Compound  System  Theory  Result
niobium(IV) sulfide (NbS₂)  sheet, parallel-stacked bilayer, S on top of S  LDA  near-Fermi-level density of states (DOS, window half-width ≈ 0.2 eV) 0.833 states/eV per atom; adhesion energy between the two layers 0.231 J/m^2
tantalum disulphide (TaS₂)  sheet  PBE+D3(BJ)  near-Fermi-level density of states (DOS, window half-width ≈ 0.2 eV) 0.492 states/eV per atom